Simulation summary

Task: estimate the r2SCAN+rVV10 result for the 121Sb Mössbauer spectrum of BaSb2 (Pc, monoclinic).
Answer: mean isomer shift against InSb -0.79 mm/s

Q: What does DFT (r2SCAN) give for Sc4AsP2 (Cmcm, orthorhombic)?
A: The field gradient Vzz (As) is 8.32 ×10²¹ V/m², the field gradient's asymmetry (As) is 0.54, the quadrupole coupling size (As) is 62.6 MHz, the highest NQR line (As) is 32.8 MHz, the field gradient Vzz (P) is -0.70 ×10²¹ V/m² and the field gradient's asymmetry (P) is 0.72.